Formula, Method, Result
the gas-phase reaction BCl2(StBu) → BCl2(SH) + Me2C=CH2, PBE0-D3(BJ), "magnitude of the imaginary frequency at the transition state 534 cm⁻¹; interatomic distance between carbon and hydrogen in the transition state, for the bond that breaks 1.166 Å; interatomic distance between sulfur and carbon in the transition state, for the bond that breaks 2.967 Å; forming S-H bond length in the transition state 2.081 Å"
the gas-phase reaction Zr(OMe)3(OiPr) → ZrH(OMe)3 + Me2CO, ωB97M-V, "magnitude of the imaginary frequency at the transition state 144 cm⁻¹; interatomic distance between carbon and hydrogen in the transition state, for the bond that breaks 2.087 Å; interatomic distance between zirconium and oxygen in the transition state, for the bond that breaks 2.321 Å; forming Zr-H bond length in the transition state 1.933 Å"
gas-phase reaction SiMe3(OiPr) → SiMe3(OH) + propene, PBE0-D3(BJ), "magnitude of the imaginary frequency at the transition state 1790 cm⁻¹; interatomic distance between carbon and hydrogen in the transition state, for the bond that breaks 1.317 Å; interatomic distance between oxygen and carbon in the transition state, for the bond that breaks 2.018 Å; forming O-H bond length in the transition state 1.337 Å"
the gas-phase reaction SiH2(NMe2)2 → SiH3(NMe2) + MeN=CH2, PBE0-D3(BJ), "magnitude of the imaginary frequency at the transition state 799 cm⁻¹; interatomic distance between carbon and hydrogen in the transition state, for the bond that breaks 1.673 Å; interatomic distance between silicon and nitrogen in the transition state, for the bond that breaks 2.027 Å; forming Si-H bond length in the transition state 1.641 Å"
the gas-phase reaction GeF4 + H2O → GeF3(OH) + HF, PBE0-D3(BJ), "magnitude of the imaginary frequency at the transition state 782 cm⁻¹; interatomic distance between oxygen and hydrogen in the transition state, for the bond that breaks 1.174 Å; interatomic distance between germanium and fluorine in the transition state, for the bond that breaks 1.990 Å; forming F-H bond length in the transition state 1.183 Å; forming Ge-O bond length in the transition state 1.867 Å"
gas-phase reaction Hf(iPr)Cl3 → HfHCl3 + propene, PBE0-D3(BJ), "magnitude of the imaginary frequency at the transition state 235 cm⁻¹; interatomic distance between carbon and hydrogen in the transition state, for the bond that breaks 1.798 Å; interatomic distance between hafnium and carbon in the transition state, for the bond that breaks 2.503 Å; forming Hf-H bond length in the transition state 1.842 Å"
gas-phase reaction SiHMe(OEt)2 + H2O → SiH(OH)(OEt)2 + CH4, PBE0-D3(BJ), "magnitude of the imaginary frequency at the transition state 1234 cm⁻¹; interatomic distance between oxygen and hydrogen in the transition state, for the bond that breaks 1.260 Å; interatomic distance between silicon and carbon in the transition state, for the bond that breaks 2.168 Å; forming C-H bond length in the transition state 1.342 Å; forming Si-O bond length in the transition state 1.864 Å"
gas-phase reaction Sn(OEt)4 → SnH(OEt)3 + MeCHO, PBE0-D3(BJ), "magnitude of the imaginary frequency at the transition state 716 cm⁻¹; interatomic distance between carbon and hydrogen in the transition state, for the bond that breaks 1.573 Å; interatomic distance between tin and oxygen in the transition state, for the bond that breaks 2.235 Å; forming Sn-H bond length in the transition state 1.866 Å"
gas-phase reaction TaBr5 + H2 → TaHBr4 + HBr, PBE0-D3(BJ), "magnitude of the imaginary frequency at the transition state 72 cm⁻¹; transition-state H-H bond length (bond being broken) 1.272 Å; interatomic distance between tantalum and bromine in the transition state, for the bond that breaks 3.184 Å; forming Br-H bond length in the transition state 1.512 Å; forming Ta-H bond length in the transition state 1.782 Å"
gas-phase reaction Bi(NHtBu)3 → Bi(NH2)(NHtBu)2 + Me2C=CH2, PBE0-D3(BJ), "magnitude of the imaginary frequency at the transition state 936 cm⁻¹; interatomic distance between carbon and hydrogen in the transition state, for the bond that breaks 1.732 Å; interatomic distance between nitrogen and carbon in the transition state, for the bond that breaks 1.551 Å; forming N-H bond length in the transition state 1.130 Å"
gas-phase reaction Bi(OiPr)3 → Bi(OH)(OiPr)2 + propene, PBE0-D3(BJ), "magnitude of the imaginary frequency at the transition state 1797 cm⁻¹; interatomic distance between carbon and hydrogen in the transition state, for the bond that breaks 1.329 Å; interatomic distance between oxygen and carbon in the transition state, for the bond that breaks 2.013 Å; forming O-H bond length in the transition state 1.315 Å"